First-principles data

Si(110) surface with its remaining dangling bonds terminated by H, reaction SiH4(g) → SiH3* + H* (dissociative adsorption) at two bonded surface atoms (bare Si and bare Si), 1.25 nm² supercell by transition-state theory on r2SCAN+rVV10 (remark: this method missed its lab check on barriers) => log10 of the reaction rate per free site in s⁻¹ from the gas at 1 Torr and 400 °C 2.2, log10 of the reaction rate per free site in s⁻¹ from the gas at 1 Torr and 600 °C 2.3, log10 of the reaction rate per free site in s⁻¹ from the gas at 1 Torr and 800 °C 2.5, log10 of the reaction rate per free site in s⁻¹ from the gas at 1 Torr and 1000 °C 2.6, log10[k(400 °C)/s⁻¹], starting from the adsorbed state 9.5, log10[k(600 °C)/s⁻¹], starting from the adsorbed state 10.1
α-cristobalite SiO2(101) slab terminated by 4.9 single Si–OH groups per nm² of surface, etch step (*O)3SiF + H2(g) → (*O)2SiHF + *OH (H2 breaking the Si-O back bond), cell area 1.63 nm² by transition-state theory on HSE06-D3(BJ)//r2SCAN+rVV10 (remark: r2SCAN+rVV10 missed its lab check on barriers) => log10 of the reaction rate per free site in s⁻¹ from the gas phase at 1 Torr and 25 °C -38.1, log10 of the reaction rate per free site in s⁻¹ from the gas phase at 1 Torr and 250 °C -20.1, log10 of the reaction rate per free site in s⁻¹ from the gas phase at 1 Torr and 600 °C -10.5